Computed values

formula	space group	functional	result
Al2AsHf4Ni4Sb	I-4	TASK	harmonic mean of the directional hole effective masses 0.732 m_e
Ge2PdPt7Si4Sn2Zr8	Cm	DFT (r2SCAN)	harmonic mean of the directional hole effective masses 0.436 m_e; formation energy referenced to the Pm phases of Zr4Pt4SnGeSi2 and Zr4Pd4SnGeSi2 1.914 meV per atom
AuCsSeTe2	C2/c	TPSS	harmonic mean of the directional hole effective masses 0.859 m_e
STe2Zn3	Cc	GLLB-SC	harmonic mean of the directional hole effective masses 0.309 m_e